Computed values

MgCuAl [I4mm], on the lattice of MgZnAl
functional: PBEsol
DOS within ~0.2 eV of EF: 0.350 states/eV per atom
ħω_p (directional average): 7.916 eV
basal-plane Drude plasma energy ħω_p: 7.851 eV
bare c-axis plasma frequency ωp,c: 8.046 eV
orientation-averaged ρλ product: 8.871 10⁻¹⁶ Ω m²
resistivity–mean free path product in the basal plane: 8.997 10⁻¹⁶ Ω m²

delta-titanium mononitride, +0.5% biaxial strain parallel to (001)
functional: LDA
DOS within ~0.2 eV of EF: 0.397 states/eV per atom
Fermi velocity averaged over the Fermi surface: 7.339 10⁵ m/s
ħω_p (directional average): 7.938 eV
basal-plane Drude plasma energy ħω_p: 7.910 eV
bare c-axis plasma frequency ωp,c: 7.993 eV
orientation-averaged ρλ product: 5.921 10⁻¹⁶ Ω m²
experiment: unstrained TiN (Fm-3m): plasma energy 7 eV

LiScCuAl intermetallic [F-43m]
functional: HSE12s
DOS within ~0.2 eV of EF: 0.147 states/eV per atom
Voigt–Reuss–Hill shear modulus: 64.14 GPa
Young's modulus (Voigt–Reuss–Hill average): 151.3 GPa
C11: 137.4 GPa
C12: 49.39 GPa
C44: 82.58 GPa

ordered SnSSe0.5Te0.5 [P3m1]
functional: MS0
DOS within ~0.2 eV of EF: 0.193 states/eV per atom

VRe intermetallic [Pm-3m]
functional: PBEsol
DOS within ~0.2 eV of EF: 0.490 states/eV per atom
Fermi velocity averaged over the Fermi surface: 5.359 10⁵ m/s
ħω_p (directional average): 5.965 eV
orientation-averaged ρλ product: 8.924 10⁻¹⁶ Ω m²

In2Al3As3Bi2 [Imm2]
functional: MS2
DOS within ~0.2 eV of EF: 0.065 states/eV per atom

ZrAuCu2 [Pmm2], on the lattice of ZrAuAg2
functional: HSEsol+SOC
DOS within ~0.2 eV of EF: 0.535 states/eV per atom
Fermi velocity averaged over the Fermi surface: 5.016 10⁵ m/s

titanium arsenide (TiAs) [P6_3/mmc], 7.5 GPa
functional: HSE03
DOS within ~0.2 eV of EF: 0.317 states/eV per atom

ZnIr2Sn2 intermetallic [P-3m1]
functional: r²SCAN+D3(BJ)-ATM
DOS within ~0.2 eV of EF: 0.347 states/eV per atom

PtAu intermetallic [P4/nmm]
functional: PBEsol
DOS within ~0.2 eV of EF: 0.974 states/eV per atom
Fermi velocity averaged over the Fermi surface: 3.841 10⁵ m/s
ħω_p (directional average): 5.874 eV
basal-plane Drude plasma energy ħω_p: 6.339 eV
bare c-axis plasma frequency ωp,c: 4.810 eV
orientation-averaged ρλ product: 7.921 10⁻¹⁶ Ω m²

Ag5Sn intermetallic [R32], +1.2% biaxial strain parallel to (10-10)
functional: vdW-DF-cx
DOS within ~0.2 eV of EF: 0.267 states/eV per atom
strain energy per atom: 2.048 meV/atom
average in-plane stress (tensile positive): 1.561 GPa

ordered AuBr1.5Cl0.5 [Pm]
functional: r²SCAN+rVV10
DOS within ~0.2 eV of EF: 0.738 states/eV per atom